With DFT (r2SCAN), we obtain for MnGa3 (P42/mnm, No. 136) a ΔE_f of -0.09 eV atom⁻¹.
Calculations on Ba2MnTiO5 (Ima2, No. 46) with HSE06, on the structure from r2SCAN+U, of the electrons alone, at long wavelengths yield an optical anisotropy Δn of 0.065 and a refractive index of 2.192.
Calculations on chalcopyrite silver gallium ditelluride with DFT (r2SCAN) yield an electron density-of-states effective mass of 0.08 m0, a hole density-of-states effective mass of 0.46 m0, a minimum energy separation to the next conduction band for states near the CBM of 1.38 eV, a smallest principal value of the conduction-band effective mass tensor of 0.08 m0, a heaviest principal electron mass of 0.10 m0 and a splitting between the spin-up and spin-down conduction band minima of 0.00 eV.
Calculations on VMo2O6 (P42/mnm, No. 136) with DFT (LDA) yield a reflectivity at 58.4 nm (TDDFT) of 11.61 %, a reflectivity at 30.4 nm (TDDFT) of 1.78 %, an attenuation length at a wavelength of 58.4 nm from time-dependent DFT of 6.6 nm and an attenuation length at a wavelength of 30.4 nm from time-dependent DFT of 9.3 nm.